Calculated properties

Task: estimate the LAK with a full core hole on r2SCAN geometries result for an O atom (neighbours Ga at 1.92 Å (which has 4 O), Zn at 1.93 Å (4 O), Zn at 2.10 Å (4 O), Zn at 2.13 Å (4 O)) in amorphous ternary oxide containing gallium and zinc in a mole ratio of 1 to 5 (defect-free, melt-quenched sample 5, broadened by 1 eV, energy scale aligned to the experimental peak of ZnO) (remark: such values missed their lab check; a learned potential made the glass).
Answer: onset of the O K-edge absorption (where the cross-section reaches 0.25 Mb) 532.09 eV, centroid of the O K-edge absorption (over 528 to 548 eV) 538.45 eV, peak energy of the O K-edge absorption (1st of 3 peaks) 533.7 eV, peak energy of the O K-edge absorption (2nd of 3 peaks) 535.6 eV and peak energy of the O K-edge absorption (3rd of 3 peaks) 541.9 eV